DFT-PBEsol gives Nb2Re3 (space group C2/m) a bulk modulus K of 300 GPa.